Calculated properties

Q: What does HSE06+BSE give for tetragonal LiBiO2 (P4/nmm, no. 129)?
A: The median photon energy of the optical transitions is 3.768 eV.